Simulation summary

PdRuSi2 (Pmc21)
functional: SevenNet-l3i5 (machine-learned potential)
shear modulus (Hill average): 55.28 GPa
Young's modulus (Hill average): 150.2 GPa
Poisson's ratio (Hill average): 0.358
longitudinal speed of sound in a polycrystal: 5.741 km/s
transverse speed of sound in a polycrystal: 2.699 km/s
elastic Debye temperature: 371.6 K

O₆SnSr₂Ti (P4/mmm)
functional: rVV10
shear modulus (Hill average): 96.87 GPa
Young's modulus (Hill average): 241.5 GPa

ordered Hg₀.₈Mg₀.₂Te (Imm2)
functional: MACE-MPA-0+D3(BJ) (machine-learned potential)
shear modulus (Hill average): 12.94 GPa
Young's modulus (Hill average): 34.96 GPa
Poisson's ratio (Hill average): 0.351
longitudinal speed of sound in a polycrystal: 2.844 km/s
transverse speed of sound in a polycrystal: 1.363 km/s
elastic Debye temperature: 139.6 K

AlO₃Sb (Pm3̄m)
functional: MACE-MPA-0 (machine-learned potential)
shear modulus (Hill average): 91.66 GPa
Young's modulus (Hill average): 236.6 GPa
elastic constant C11: 284.6 GPa
elastic constant C12: 140.1 GPa
elastic constant C44: 107.5 GPa
Poisson's ratio (Hill average): 0.291

diamond cubic Si (Fd3̄m)
functional: PBE
shear modulus (Hill average): 62.12 GPa
Young's modulus (Hill average): 151.1 GPa
energy relative to the R-3 structure: -159.5 meV/atom
experiment: shear modulus = 65.97 GPa (298 K), Young's modulus = 160 GPa (300 K, nominal value)

AlBi₃Ga₂ (P6₃mc)
functional: PET-OMat-S (machine-learned potential)
shear modulus (Hill average): 19.45 GPa
Young's modulus (Hill average): 49.48 GPa
elastic constant C11: 63.34 GPa
elastic constant C12: 25.11 GPa
elastic constant C13: 18.43 GPa
elastic constant C33: 74.90 GPa

Ni₃O₆Se (R3)
functional: SevenNet-0 (machine-learned potential)
remark: not the ground state
shear modulus (Hill average): 68.90 GPa
Young's modulus (Hill average): 179.7 GPa
elastic constant C11: 264.5 GPa
elastic constant C12: 131.8 GPa
elastic constant C13: 92.02 GPa
elastic constant C33: 228.0 GPa

Si₄TaZr (Amm2)
functional: SevenNet-l3i5 (machine-learned potential)
shear modulus (Hill average): 70.88 GPa
Young's modulus (Hill average): 184.6 GPa